With MS2, we obtain for dhcp Co (space group P63/mmc) a net magnetic moment μ of 1.73 μB/atom. Experiment gives Co (phase not stated) a saturation moment per atom of 1.72 μB (saturation, low temperature).

With PBEsol, we obtain for Mg14AlGa (space group Amm2) (+4.5% shear strain between [100] and [001]) a DOS near EF (about ±0.4 eV) of 0.385 states/eV per atom and a shearing stress (τ) of 0.598 GPa.

With rigid-ion Morse (force field), we obtain for trigonal Mg4GeSiO8 (space group P3m1, trigonal) (under uniaxial strain of +1.6% in the [0001] direction) an average volume per atom of 11.2 Å3/atom.

With SCAN, we obtain for tetragonal RuNiGa2 (space group P4/mmm, tetragonal) a theoretical VBM–CBM gap of 0.00 eV.

Calculations on a two-dimensional crystal of VSn2S6 (isotropic in-plane strain of +1%) with PBEsol (remark: doubtful) yield a DOS near EF (about ±0.2 eV) of 0.395 states/eV per atom.

With PBE, we obtain for rhombohedral Ti3Nb2N5 (space group R-3m, rhombohedral) (biaxial ε∥ = -2.4%, (10-10) plane) an average volume per atom of 9.8 Å3/atom.

With PBE, we obtain for simple cubic Bi (space group Pm-3m, cubic) a DOS near EF (about ±0.2 eV) of 0.577 states/eV per atom and a Fermi velocity averaged over the Fermi surface of 16.39 10⁵ m/s.

With MACE-MPA-0 (machine-learned potential), we obtain for GaPO4 (space group I-4) a lowest zone-center optical phonon frequency (negative if imaginary) of 124.2 cm^-1.

Calculations on MgCdW2O8 (space group P2) with r2SCAN yield an average volume per atom of 11.8 Å3/atom.

Calculations on monoclinic ZnAl2P2I2 (space group C2, monoclinic) (biaxial ε∥ = -1%, (001) plane) with MACE-MPA-0 (machine-learned potential) yield an average volume per atom of 29.3 Å3/atom.

Calculations on AlW6 (space group Fmmm) with PBE yield a density of 16.77 g/cm3, an avg. NN distance rNN of 2.729 Å, a cell parameter a of 3.192 Å, a lattice parameter b of 4.504 Å, a c of 31.14 Å and a mean Al-site bond distance (CN = 8) of 2.731 Å.

Calculations on trigonal TaNb2C3 (space group P-3m1, trigonal) with PBEsol yield a cell parameter a of 3.144 Å, a c of 7.705 Å, a density of 10.14 g/cm3 and an avg. NN distance rNN of 2.217 Å.